Calculated properties

Q: What does DFT (r2SCAN) give for Sc2NS (R-3m, #166)?
A: The volumetric mass density is 3.93 g/cm3, the energy relative to competing phases is 40 meV atom⁻¹ and the density of states at the Fermi energy is 0.36 per eV per atom.

Task: estimate the r2SCAN+rVV10 result for CdCaSe2 (R-3m, #166).
Answer: volumetric mass density 5.32 g/cm3, energy relative to competing phases 56 meV atom⁻¹ and energy of cohesion 3.71 eV/atom

Task: estimate the DFT (r2SCAN) result for Tc2Y (P213, #198) (ISPIN = 1).
Answer: volumetric mass density 8.56 g/cm3, energy of cohesion 5.69 eV/atom and density of states at the Fermi energy 1.044 per eV per atom

Q: What does DFT (r2SCAN) give for TaGdO3 (Amm2, #38)?
A: The volumetric mass density is 9.90 g/cm3, the energy relative to competing phases is 51 meV atom⁻¹ and the energy of cohesion is 7.33 eV/atom.

Q: What does r2SCAN+rVV10 give for Nd2YIn3O9 (P63cm)?
A: The volumetric mass density is 6.56 g/cm3 and the energy relative to competing phases is 14 meV atom⁻¹.

Task: estimate the rev-vdW-DF2 result for (NO)(SO2)(BF4) (P-1).
Answer: volumetric mass density 1.94 g/cm3 and energy relative to competing phases 93 meV atom⁻¹

Experimentally, Mn2B (I4/mcm) has a density of 7.2 g/cm³ (tetragonal, 298 K).
Q: What does DFT (r2SCAN) give for CuAl2-type dimanganese boride?
A: The volumetric mass density is 7.30 g/cm3, the energy relative to competing phases is 40 meV atom⁻¹, the energy of cohesion is 4.49 eV/atom and the density of states at the Fermi energy is 0.30 per eV per atom.

As measured, Sc2O3 (Ia-3) has a density of 3.86 g/cm³ (calculated theoretical (pore-free) density) and a cohesive energy of 7.07 eV per atom (heats of formation).
Q: What does DFT (r2SCAN) give for cubic scandium oxide?
A: The volumetric mass density is 3.85 g/cm3, the energy relative to competing phases is -898 meV atom⁻¹ and the energy of cohesion is 7.17 eV/atom.

Q: What does r2SCAN+U give for CuRb3O2 (P41212, #92)?
A: The volumetric mass density is 4.17 g/cm3 and the energy relative to competing phases is 8 meV atom⁻¹.

Task: estimate the rev-vdW-DF2 result for Sb4B3N3Te3 (P3).
Answer: volumetric mass density 5.22 g/cm3 and energy relative to competing phases 28 meV atom⁻¹

Task: estimate the r2SCAN+rVV10 result for TlYTe4 (P4/nmm).
Answer: volumetric mass density 7.20 g/cm3, energy relative to competing phases 42 meV atom⁻¹, energy of cohesion 3.57 eV/atom and density of states at the Fermi energy 0.20 per eV per atom

Task: estimate the r2SCAN+rVV10 result for Sn2NaCsSb2 (R3m, #160).
Answer: volumetric mass density 4.90 g/cm3, energy relative to competing phases 9 meV atom⁻¹ and energy of cohesion 2.78 eV/atom

Q: What does DFT (r2SCAN) give for HfNb11In2Sb2 (Fmm2)?
A: The volumetric mass density is 9.23 g/cm3, the energy relative to competing phases is 40 meV atom⁻¹, the energy of cohesion is 5.63 eV/atom and the density of states at the Fermi energy is 1.39 per eV per atom.

Q: What does DFT (r2SCAN) give for CdLi2SiTe4 (I-4, #82)?
A: The volumetric mass density is 4.43 g/cm3, the energy relative to competing phases is -4 meV atom⁻¹ and the energy of cohesion is 2.88 eV/atom.

Q: What does DFT (r2SCAN) give for RuO2H (P21) (no spin)?
A: The volumetric mass density is 6.83 g/cm3, the energy of cohesion is 4.58 eV/atom and the density of states at the Fermi energy is 0.137 per eV per atom.

Q: What does r2SCAN+rVV10 give for Sb4O4BrF3 (P-1, #2)?
A: The volumetric mass density is 5.33 g/cm3, the energy relative to competing phases is 20 meV atom⁻¹ and the energy of cohesion is 3.95 eV/atom.

Q: What does DFT (r2SCAN) give for BiCuTe2 (R3m)?
A: The volumetric mass density is 7.22 g/cm3 and the energy relative to competing phases is 49 meV atom⁻¹.

Q: What does DFT (r2SCAN) give for AlBiBa2S5 (Pnma, #62)?
A: The volumetric mass density is 4.50 g/cm3, the energy relative to competing phases is -25 meV atom⁻¹ and the energy of cohesion is 4.41 eV/atom.

Task: estimate the DFT (r2SCAN) result for NiLa3Se4 (I-42d, #122).
Answer: volumetric mass density 6.70 g/cm3, energy relative to competing phases 132 meV atom⁻¹, energy of cohesion 5.22 eV/atom and density of states at the Fermi energy 0.68 per eV per atom

Task: estimate the DFT (r2SCAN) result for MgCu2O4 (Pca21, #29).
Answer: volumetric mass density 5.10 g/cm3, energy relative to competing phases -11 meV atom⁻¹ and energy of cohesion 4.29 eV/atom

Task: estimate the DFT (r2SCAN) result for Al2PtSc (Cmcm, #63).
Answer: volumetric mass density 7.06 g/cm3, energy relative to competing phases -22 meV atom⁻¹, energy of cohesion 5.27 eV/atom and density of states at the Fermi energy 0.37 per eV per atom

Task: estimate the DFT (PBEsol) result for Cu4MgAs2 (P42/mnm, #136).
Answer: volumetric mass density 6.98 g/cm3, energy relative to competing phases 37 meV atom⁻¹ and density of states at the Fermi energy 0.19 per eV per atom

Task: estimate the vdW-DF-cx result for MgAs2Te2Se2 (Pnma, #62).
Answer: volumetric mass density 5.19 g/cm3 and energy relative to competing phases 100 meV atom⁻¹

Task: estimate the DFT (r2SCAN) result for PtLu2Te (R-3m, #166).
Answer: volumetric mass density 10.82 g/cm3, energy relative to competing phases 55 meV atom⁻¹, energy of cohesion 5.47 eV/atom and density of states at the Fermi energy 0.51 per eV per atom